Calculated properties

Q: What does PBEsol on r²SCAN geometries give for a recoiling Al atom in AlSb [No. 216] (7.57 eV PKA bonded to 4 Sb, 144-atom supercell, 0 K, recoil along [0.34 0.92 -1], 49° from the direction to a bonded neighbor, impact parameter 1.1 Å relative to the Al atom 4.2 Å ahead, single trajectory) (remark: not checked against measurements)?
A: The E_stored (relaxed defect configuration) is 3.82 eV.